First-principles data

Compound, Space group, Case, Method, Remark, Result
Cu2ZrCl6, P1, -, r2SCAN+D4, -, cell volume per atom 23.2 Å^3/atom
rhombohedral thallium dysprosium selenide (TlDySe₂), R3̄m, -, r²SCAN, 4f moments left out, total magnetic moment per atom 0.00 μB per atom
triclinic Ag₃MnI₆O₁₈, P1̄, face: (0 0 1), r²SCAN, -, minimum surface energy among terminations of the (001) plane 0.27 J m⁻²
SrIn2As2, P63/mmc, -, HSE06, -, computed minimum direct energy gap 0.27 eV; computed Eg (with SOC) 0.25 eV
monoclinic indium fluoride (InF₃), C2/m, -, r²SCAN, -, shear elastic modulus 12 GPa; E-modulus 31 GPa
CsHgScTe3, Cmcm, -, r2SCAN+rVV10, -, cell volume per atom 34.9 Å^3/atom
monoclinic iron nickel antimonide (FeNiSb₄), P2₁/c, -, r²SCAN, -, formation energy -0.05 eV atom⁻¹
rhombohedral Ca₂NCl, R3̄m, -, HSE06, -, computed minimum direct energy gap 3.56 eV; mass per unit volume 2.82 g/cm³; energy above the convex hull of competing phases -119 meV per atom
monoclinic Mn₅Rh₂ intermetallic, C2/m, -, r²SCAN, -, formation energy -0.34 eV atom⁻¹
triclinic mercury cadmium manganese telluride (Hg₃Cd₈MnTe₁₂), P1, -, r2SCAN+rVV10, -, cell volume per atom 34.3 Å^3/atom
famatinite Cu3SbS4, I-42m, (102) surface, RPBE, relaxed again to a volume 9% larger than its try's, RPBE-calculated adsorption energy E_ads for OH 0.79 eV; RPBE-calculated adsorption energy E_ads for OOH 4.12 eV; E_ads(OH) − E_ads(OOH) (RPBE) -3.329 eV
trigonal cadmium zinc oxide (Cd₂ZnO₃), P3̄m1, (011̄2) surface plane, "HSE06, as a correction to r2SCAN+rVV10", -, HSE06 depth of the valence band maximum below the vacuum level 5.57 eV; hybrid-functional (HSE06) electron affinity at the most stable facet 4.21 eV
hexagonal Ti₅Sn₄ intermetallic, P6₃/mcm, (0001) surface plane, r²SCAN, -, work function φ 3.86 eV
orthorhombic copper tin germanide (Cu₆SnGe), Pmm2, (001) surface plane, r²SCAN, "on the CuGe side of (001), nearest to Cu", "r2SCAN activation energy for dissociation of adsorbed CO₂ 1.28 eV; r2SCAN activation energy for CO₂ dissociation from the gas phase 1.161 eV; adsorption energy ΔE_ads of CO₂ dissociated into neighboring fragments, calculated with r2SCAN 0.79 eV; r²SCAN transition state energy for dissociative chemisorption of CO₂ 1.16 eV"
InCrTeO6, P321, -, r2SCAN+U+rVV10, -, cell volume per atom 11.3 Å^3/atom
cubic La₃Cu₃Bi₄ intermetallic, I4̄3d, Znᵢ, a hydrogen-like model (on r2SCAN+rVV10's band mass), a hydrogen-like estimate, depth of the defect's deepest level from the nearer band edge 0.02 eV